HSE06 on r2SCAN geometries gives an O atom (bonded to 2 In and 2 Ga; 2.79 Å from the defect) at an O vacancy (charge +2; the missing O was bonded to 1 In, 1 Ga and 1 Zn; nearest metals Ga at 2.3 Å, In at 2.5 Å, Zn at 2.7 Å, Ga at 2.7 Å and Ga at 3.2 Å) in non-crystalline InGaZnO4 (remark: such values missed their lab check; a learned potential made the glass) a quadrupole coupling C_Q of ¹⁷O of -3.46 MHz.